Calculated properties

According to hybrid DFT (HSE06), a F–F defect pair (F_i–F_i) in Si (elemental silicon) (lowest formation energy configuration for each q) (remark: the pair may not be bound) has a ΔE_form at ε_vol = +1.5% (hydrostatic), q = +2, EF at VBM of -236 meV. At the hybrid DFT (HSE06) level, Ru on Si's site in zinc-blende SiGe [F-43m] (an ordered alloy, in its lowest form at each charge) (remark: the same atoms are lower as another defect; not checked against measurements) shows a ΔE_form at ε_vol = +1.5% (hydrostatic), q = -1, EF at VBM of 2 meV, an E_form(ε = -1%) − E_form(ε = 0), uniaxial σ ∥ [110], q = -1, EF = EV, lowest-energy orientation of -97 meV and an E_form(ε = +1%) − E_form(ε = 0), uniaxial σ ∥ [110], q = -1, EF = EV, lowest-energy orientation of -101 meV. According to hybrid DFT (HSE06), Si on In's site next to a vacancy of Ga in CuAu-I ordered InGaAs2 [P-4m2] (an ordered alloy, in its lowest form at each charge) (remark: not checked against measurements) has a formation energy change ΔE_form of the defect in charge state 0 for a +1.5% hydrostatic change in cell volume of 116 meV, a strain-induced shift in formation energy under +2% in-plane biaxial strain on (001), charge state q = 0 of 33 meV, a change in defect formation energy at -1% strain under uniaxial stress along [100] of the tetragonal cell for charge state 0, most favorable orientation of -42 meV and a change in defect formation energy at +1% strain under uniaxial stress along [100] of the tetragonal cell for charge state 0, most favorable orientation of 4 meV. According to hybrid DFT (HSE06), Si on B's site in BN [F-43m] (in its lowest form at each charge) (remark: not checked against measurements) has a ΔE_form at ε_vol = +1.5% (hydrostatic), q = -1, EF at VBM of -389 meV, an E_form(ε = -1%) − E_form(ε = 0), uniaxial σ ∥ [110], q = -1, EF = EV, lowest-energy orientation of 78 meV and an E_form(ε = +1%) − E_form(ε = 0), uniaxial σ ∥ [110], q = -1, EF = EV, lowest-energy orientation of -327 meV. At the hybrid DFT (HSE06) level, a lanthanum–oxygen divacancy (V_La–V_O) in rhombohedral perovskite lanthanum aluminium oxide (lowest formation energy configuration for each q) (remark: rough, as the host's stress is far from linear; the supercell may bias an open shell's anisotropy; a charge isn't stable at this strain; not checked against measurements) shows a formation energy change ΔE_form of the defect in charge state 0 for a +1.5% hydrostatic change in cell volume of 5 meV and a change in defect formation energy at -1% strain under uniaxial stress along [100] for charge state 0, most favorable orientation of -16 meV. According to hybrid DFT (HSE06), a F–H defect pair (F_i–H_i) in alpha-quartz silicon(IV) oxide [P3221, trigonal] (lowest formation energy configuration for each q) (remark: the supercell may bias an open shell's anisotropy; a charge isn't stable at this strain; not checked against measurements) has a ΔE_form at ε_vol = +1.5% (hydrostatic), q = +1, EF at VBM of -22 meV, a change in defect formation energy at +2% biaxial strain in the (001) plane for charge state +1, with the Fermi level at the VBM of 40 meV and an E_form(ε = +1%) − E_form(ε = 0), uniaxial σ ∥ [100], q = +1, EF = EV, lowest-energy orientation of -10 meV. According to hybrid DFT (HSE06), a Co dopant on a Ti site in anatase titanium(IV) oxide [I41/amd, tetragonal] (lowest formation energy configuration for each q) (remark: an unsure charge correction; the supercell may bias an open shell's anisotropy; not checked against measurements) has a ΔE_form at ε_vol = +1.5% (hydrostatic), q = -1, EF at VBM of -17 meV, a change in defect formation energy at +2% biaxial strain in the (001) plane for charge state -1, with the Fermi level at the VBM of -186 meV and an E_form(ε = +1%) − E_form(ε = 0), uniaxial σ ∥ [100], q = -1, EF = EV, lowest-energy orientation of -36 meV.